r²SCAN on r²SCAN+rVV10 geometries run on t-ZrO2 (100) slab in vacuum (P42/nmc, 8 cation layers), indexed in a 3.6 × 3.6 × 5.2 Å basis, double-sided replacement of oxygen with NH, 3 per side per 37 Å² cell (remark: not checked against measurements; it may have no barrier to the lower form; sensitive to the arrangement of H; only metastable) finished: magnitude of the difference between its faces' vacuum levels = 0.09 eV
r²SCAN+rVV10 run on free-standing (010) slab of polar orthorhombic (Pca21) HfO2 with 8 cation layers, top and bottom surfaces each with 2 adsorbed H2O per 26 Å² cell, polar direction c (remark: not checked against measurements; sensitive to the arrangement of H) finished: magnitude of the difference between its faces' vacuum levels = 0.00 eV, change in ionisation energy from the bare film (from the bulk band edge, mean of both faces) = -0.56 eV
HSE06 on r²SCAN+rVV10 geometries run on a free-standing (100) film of 6 cation layers cut from monoclinic (P21/c) Hf0.5Zr0.5O2, Hf and Zr in alternate planes, with 2 HF taken up on each face per 27 Å² cell (remark: not checked against measurements; sensitive to the arrangement of H) finished: magnitude of the difference between its faces' vacuum levels = 0.00 eV, change in ionisation energy from the bare film (from the bulk band edge, mean of both faces) = 0.19 eV